Computed values

Bi2ZrLu [R-3m], (10-14) slab by r²SCAN → specific surface energy 0.5 J/m2
Mo3V2 [R-3m], (11-26) slab by r²SCAN → specific surface energy 3.3 J/m2
BiPb2In [P4/mmm], (311) slab by r2SCAN+rVV10 → specific surface energy 0.5 J/m2
Ir5Al3Mn2Be2Se16 [P2/m], (100) slab by r²SCAN (remark: may be polar) → specific surface energy 0.8 J/m2
Co2NiCaO6 [C2/m], (10-1) slab, ISPIN = 1 by r2SCAN+rVV10 → specific surface energy 1.5 J/m2
K2AgGaH6 [Fm-3m], (210) surface by r2SCAN+rVV10 → specific surface energy 0.3 J/m2
Cu2SiC2O2F6 [P-3], (0001) surface by r2SCAN+U+rVV10 → specific surface energy 0.0 J/m2
ClF8P [P-1], (11-1) slab by r2SCAN+rVV10 (remark: may be polar) → specific surface energy 0.3 J/m2
MgSb2Se2S2 [Pnma], (103) slab by r²SCAN → specific surface energy 0.3 J/m2
Al2GeSe [I-42d], (101) slab by r²SCAN (remark: may be polar) → specific surface energy 0.9 J/m2
ReMoSi2 [P-6m2], (20-21) slab by r²SCAN → specific surface energy 2.3 J/m2
Ga2Zn9Na [I41/amd], (312) slab by r²SCAN → specific surface energy 0.8 J/m2
In16O17 [Amm2], (104) surface by r²SCAN → specific surface energy 0.7 J/m2
Ti4GaN2 [Cmcm], (001) surface by r²SCAN → specific surface energy 2.2 J/m2
1T-MoS2 [P-3m1], (01-11) surface by r2SCAN+rVV10 (remark: perhaps lowered by a distortion) → specific surface energy 0.3 J/m2
HfY2O5 [C2/c], (11-2) slab by r²SCAN → specific surface energy 0.7 J/m2
CaCuO3 [Pnma], (010) surface by r²SCAN → specific surface energy 0.9 J/m2
TaAlMg2N4 [Pmn21], (010) slab by r²SCAN → specific surface energy 1.3 J/m2
V2Mo3H [I-4m2], (110) surface by GGA-PBEsol → specific surface energy 3.0 J/m2
CdCsTe2 [P21/c], (011) slab by r2SCAN+rVV10 (remark: perhaps lowered by a distortion) → specific surface energy 0.2 J/m2
GaCd2SbS2 [Cmc21], (190) slab by r2SCAN+rVV10 → specific surface energy 0.5 J/m2
AlBeCu6 [Fm-3m], (111) slab by r²SCAN → specific surface energy 1.5 J/m2
Sr3La3Bi2Se4 [P-3m1], (01-14) surface by r2SCAN+rVV10 → specific surface energy 0.6 J/m2
iron mononitride (FeN) [F-43m], (110) slab by r²SCAN → specific surface energy 1.7 J/m2